DFT results

At the r²SCAN+rVV10 level, Mn7As3 in C2/m shows a formation enthalpy of -0.22 eV per atom. According to DFT-r2SCAN, Sr2ZnI6 in P-31m has a formation enthalpy of -1.46 eV per atom. At the r²SCAN+rVV10 level, HgAsO3 in P-31m shows a formation enthalpy of -1.09 eV per atom. At the r²SCAN+rVV10 level, Au2WSiTe5 in P1 shows a formation enthalpy of 0.03 eV per atom. At the DFT-r2SCAN level, Be13Si3B6C2 in I-43m shows a formation enthalpy of -0.09 eV per atom. At the r²SCAN+rVV10 level, PtIn2Te5 (platinum indium telluride) in C2/m shows a formation enthalpy of -0.32 eV per atom. According to DFT-r2SCAN, V5Ru2Pt3 intermetallic in Cmmm has a formation enthalpy of -0.50 eV per atom. At the DFT-r2SCAN level, Nowotny–Juza CdLiP shows a formation enthalpy of -0.57 eV per atom. According to r²SCAN+U, Fe2Cu2Ca2Sr2O9 in P4/mmm has a formation enthalpy of -2.24 eV per atom. According to r²SCAN+rVV10, YGaMoO6 (yttrium gallium molybdenum oxide) in P2_1/c has a formation enthalpy of -2.64 eV per atom. According to r²SCAN+U, Cr2SiO4 in Fddd has a formation enthalpy of -2.38 eV per atom. At the DFT-r2SCAN level, Cr5B2 (chromium boride) in I4/mcm shows a formation enthalpy of -0.06 eV per atom.